formula; symmetry; case; theory; density of states within about 0.4 eV of the Fermi energy [states/eV per atom]
IrSnPb; #129; (1+1) SL; HSE06 hybrid DFT; 0.348